Simulation summary

DFT-PBEsol predicts that Cu9In2Ge (space group P4/mmm) (+2% biaxial strain in the (110) plane, other dimensions held) has a density of states N(E) averaged over approximately EF ± 0.4 eV of 0.317 states/eV per atom, a ΔE vs. the undeformed cell of 8.990 meV/atom and an average of the two in-plane principal stresses (tension taken as positive) of 5.539 GPa.

BEEF-vdW predicts that C10H8Br2F2Sb2Pd (space group P-1) has a density of states N(E) averaged over approximately EF ± 0.4 eV of 0.169 states/eV per atom.